Computed values

When an O atom (bonded to 3 In and 1 Zn; 2.85 Å from the defect) at interstitial H (charge -1; as a hydroxyl; nearest metals Zn at 2.5 Å, In at 2.6 Å, In at 2.6 Å, Zn at 2.7 Å and In at 2.9 Å) in amorphous In-Zn mixed oxide with a molar In-to-Zn ratio of 2:1 is calculated with HSE06 on r²SCAN geometries (remark: such values missed their lab check; a learned potential made the glass; it may ionize in a larger cell; metals trap two of the electrons, and in HSE06 such forms are almost never as stable as charge +1; includes a lasting rearrangement of the glass), the NQCC C_Q for ¹⁷O is -3.02 MHz.
When Mg-substituted polar orthorhombic Hf<sub>0.5</sub>Zr<sub>0.5</sub>O<sub>2</sub> with Mg on 6.25% of cation sites and 3.12% of the O sites vacant to compensate it ((001) thin film, 0% epitaxial strain, one Hf<sub>15</sub>Zr<sub>15</sub>Mg<sub>2</sub>O<sub>62</sub> SQS supercell, lowest unconstrained path found for ferroelectric switching of 32 f.u.) is calculated with r²SCAN+rVV10 (remark: not checked against measurements), the barrier height for polarization switching is 28.3 meV per formula unit.
We ran r²SCAN+rVV10 on the band of the skeletal bend at C bonded to O and Ru (mixed with the skeletal bend at Ru bonded to six C and N; the higher in wavenumber of 2 such; one mode per cell) at the reacting site after the step Ru(chd)(CO)3 → Ru(chd)(CO)2* + CO (chd = 1,3-cyclohexadiene) on NH<sub>2</sub>/NH-terminated β-Si<sub>3</sub>N<sub>4</sub>(0001) (6.0 NH<sub>2</sub> nm⁻², 6.0 NH nm⁻²) (simulation cell of 1.5 nm²) (remark: the product may have lower forms; less sure, as it couples to atoms that were held) and found that its contribution of the assigned motion to the band is 43 %.
We ran HSE06 on r²SCAN+rVV10 geometries on polar orthorhombic ZrO<sub>2</sub> (space group Pca2_1) with 6.25% of the cations replaced by Y and 6.25% by Nb (biaxially strained (+2%) (001) film, single Zr<sub>28</sub>Y<sub>2</sub>Nb<sub>2</sub>O<sub>64</sub> SQS, coherent polarization reversal through the tetragonal structure) (remark: not checked against measurements; the path passes a structure below both polar states; the band's highest image may be no saddle; the tetragonal structure is no minimum here, so the path may pass by others) and found that its barrier height for polarization switching is 18.3 meV per formula unit.
When the band of the Hf-F stretch of F bonded to two Hf (mixed with the antisymmetric Hf-F stretch of F bonded to three Hf; the higher in wavenumber of 2 such; 9 modes per cell) on fluorinated monoclinic HfO2(-111), with 18.3 F per nm² (1.3 nm² cell) is calculated with rev-vdW-DF2 (remark: such values missed their lab check in r2SCAN+rVV10), the mean harmonic wavenumber weighted by IR intensity is 530 cm-1.
When one Cl2 molecule in SiO<sub>2</sub> glass of ordinary density modelled by the bond-switching method (energetically preferred site in one glass model, centered 3.42 Å from the nearest atom of the unperturbed network, closest approach Cl–O at 3.04 Å, guest at rest) is calculated with r²SCAN+rVV10 (remark: the glass is a bond-switching model), the harmonic wavenumber ν̃ of the highest-frequency guest mode in a rigid glass matrix is 540 cm-1, the ω<sub>harm</sub> of the guest (2nd highest mode, fixed host) is 80 cm-1, the harmonic wavenumber ν̃ of the 3rd highest guest mode in a rigid glass matrix is 60 cm-1, the harmonic vibrational frequency of the guest's 4th highest mode with the glass atoms frozen is 40 cm-1, the harmonic vibrational frequency of the guest's 5th highest mode with the glass atoms frozen is 40 cm-1 and the harmonic vibrational frequency of the guest's 6th highest mode with the glass atoms frozen is 20 cm-1.
We ran r2SCAN meta-GGA on Ag replacing Ti (Ag<sub>Ti</sub>) in rutile TiO<sub>2</sub> (charge +1, atom: Ag with 6 O at 1.99 to 2.00 Å, part of the defect) (remark: metastable, as the same atoms form a lower defect) and found that its ground-state Bader charge of Ag is 1.53 e.
We ran LDA on r²SCAN+rVV10 geometries on a substrate-free ZrO<sub>2</sub> film with a thickness of 6 cation layers, cut parallel to the (111) plane of the polar Pca21 crystal (polar axis ∥ c, per 1×2 cell of 92 Å²: 2 OH⁻ on the positive face, 2 H⁺ on the negative face, 2 Al-for-Zr substitutions, 1 O vacancy, with Al in the surface cation layer at the positive end of the polarization) (remark: the same calculation in r2SCAN+rVV10 missed its lab check; includes a lasting rearrangement of the host) and found that its dopant segregation energy referenced to the central layers of the film (negative values favour segregation) is -1.276 eV per Al.
We ran GGA-PBEsol on a single Mg atom adsorbed at the B step edge (triangular microfacet) of Rh(111) (remark: the same calculation in r2SCAN+rVV10 missed its lab check on metal adatoms) and found that its E<sub>ads</sub>(step foot) relative to the gas-phase atom (negative = exothermic) is -3.379 eV.
We ran transition-state theory on RPBE with rev-vdW-DF2's prefactor on a single Ga atom adsorbed on the pristine β-Mo<sub>2</sub>N(001) surface (remark: the same calculation in r2SCAN+rVV10 missed its lab check on barriers) and found that its jump rate per path along the easiest diffusion direction at 25 °C is 36 s⁻¹, its jump rate per path along the easiest diffusion direction at 100 °C is 6300 s⁻¹, its jump rate per path along the easiest diffusion direction at 250 °C is 2.3e+06 s⁻¹ and its jump rate per path along the easiest diffusion direction at 400 °C is 6.1e+07 s⁻¹.
When a free-standing [10-10] NW (diameter 0.44 nm) of trigonal Ta<sub>2</sub>N (P-3m1) (6 atoms per unit cell, composition Ta<sub>4</sub>N<sub>2</sub>) is calculated with r2SCAN meta-GGA (remark: magnetic here, unlike the bulk, perhaps spuriously), the average change in bond distances from the unrelaxed bulk cut to the optimized geometry is -2.5 % and the maximum internuclear distance across the wire is 2.3 Å.
When an In atom (neighbours O at 2.07, 2.09, 2.13, 2.15 and 2.26 Å; nearest metal Zn at 3.16 Å; 4.34 Å from the defect) at an O vacancy holding one H (charge 0; as H on metal; the missing O was bonded to 2 In and 2 Ga; nearest metals Ga at 2.0 Å, In at 2.1 Å, Ga at 2.2 Å, In at 2.2 Å and Zn at 3.4 Å) in amorphous In-Ga-Zn oxide (In:Ga:Zn = 2:3:1) is calculated with LAK on r²SCAN geometries (remark: not checked against measurements; a learned potential made the glass; it may ionize in a larger cell; the isotropic part lacks core polarization; this form is never the stable one in HSE06), the A<sub>iso</sub>(¹¹⁵In) is 148 MHz, the principal value of A(¹¹⁵In) with the smallest magnitude is 147 MHz, the A<sub>mid</sub>(¹¹⁵In) (hyperfine principal value of intermediate magnitude) is 148 MHz and the ¹¹⁵In HFCC (largest-magnitude principal component) is 149 MHz.
We ran HSE06 + one-dimensional multiphonon theory on Zn replacing In (Zn<sub>In</sub>) in bixbyite In<sub>2</sub>O<sub>3</sub> (Ia-3) (6-coordinate In site, mean In–O bond length 2.19 Å, spin-only moments 2 μB (charge +1) and 1 μB (charge 0)) (remark: the same atoms are lower as another defect; the host also self-traps holes; such values missed their lab check badly, and real capture can be far faster) and found that its hole capture cross section by direct multiphonon emission at 300 K for the defect in charge state 0 is 2.5e-15 cm², its hole capture cross section by direct multiphonon emission at 150 K for the defect in charge state 0 is 3.8e-15 cm², its hole capture cross section by direct multiphonon emission at 450 K for the defect in charge state 0 is 1.9e-15 cm², its nonradiative hole capture coefficient at 300 K, direct multiphonon emission, for a centre initially in charge state 0 is 1.3e-08 cm³/s and its activation energy of the hole capture cross section near 300 K for charge state 0 is -0.02 eV.
When interstitial Ni in wurtzite AlN (P63mc) (charge +1, 1 unpaired electron, no free-carrier scattering, averaged over directions) is calculated with r²SCAN + T-matrix and Boltzmann transport (remark: this method missed its lab check on dopants that give free carriers; the defect's scattering is probably a little low; leaves out scattering by the defect's spin or reorientation), the defect density required to reduce the lattice thermal conductivity by 10% at 300 K is 2.1e+18 cm^-3 and the defect density required to reduce the lattice thermal conductivity by 50% at 300 K is 3.8e+19 cm^-3.
When a Ga atom (bonded to 5 O; 3.23 Å from the defect) at interstitial H (charge -1; as a hydroxyl; nearest metals In at 2.4 Å, Ga at 2.4 Å, In at 2.6 Å, In at 2.6 Å and In at 3.1 Å) in amorphous In-Ga mixed oxide with a molar In-to-Ga ratio of 2:1 is calculated with r2SCAN meta-GGA (remark: not checked against measurements; a learned potential made the glass; metals trap two of the electrons, and in HSE06 such forms are almost never as stable as charge +1; includes a lasting rearrangement of the glass; without the cell's charged background, about 0.2 eV higher per unit of positive charge; with the core hole its sign may differ), the initial-state contribution to the Ga 1s binding energy shift from the average over Ga atoms in the defect-free film is 0.36 eV and the ΔE<sub>B</sub>(Ga 1s, initial state) with respect to the same site in the defect-free cell is 0.08 eV.
When the reaction N-H* + InMe3 → N-InMe2* + CH4 (first ligand exchange) on θ-TaN(0001) capped by a complete NH layer in place of the next N plane (surface supercell of 0.89 nm²) is calculated with r²SCAN+rVV10 (remark: not checked against measurements; its electronic state is in doubt), the E<sub>ads</sub> of the unreacted molecule (negative = bound) is -0.82 eV and the E<sub>rxn</sub> (separated products vs. separated reactants) is -1.32 eV.